Calculated properties

At the r²SCAN+U level, monoclinic Lu2NiMnO6 [P2_1/c] shows a mean Lu Bader volume of 11.3 Å^3, a mean Ni Bader volume of 8.2 Å^3, a mean Mn Bader volume of 6.5 Å^3 and a mean O Bader volume of 11.3 Å^3.